crystal & system & theory & remark & result \\
\hline
amorphous Si3N4 with 4.3 NH2 and 4.3 NH per nm² & reaction C2H2N3* + H* → triazole at a full inhibitor layer of 1,2,4-triazole (bound by triazole + NH2* → C2H2N3* + NH3; 3.4 per nm²), 1.16 nm² cell & optB88-vdW//r2SCAN+rVV10 & r2SCAN+rVV10 missed its lab check on layers' densities and losses; its edge-sharing tetrahedra may be unusually reactive; one patch of a glass that a learned potential made; the slab has a lower form & energy change of reaction, with the products still adsorbed 1.70 eV; reaction energy after desorption of the gaseous product 3.67 eV; product desorption energy 1.97 eV \\
gas-phase reaction SnMe4 + NH3 → SnMe3(NH2) + CH4 & - & transition-state theory on r2SCAN-D4//PBE0-D3(BJ) & not checked against measurements; the barrier from the reactants' complex may be much higher & log10 of the rate per molecule in s⁻¹ at a co-reactant partial pressure of 100 Pa and 200 °C -13.8; log10 of the rate per molecule in s⁻¹ at a co-reactant partial pressure of 100 Pa and 300 °C -10.8; log10 of the rate per molecule in s⁻¹ at a co-reactant partial pressure of 100 Pa and 400 °C -8.6 \\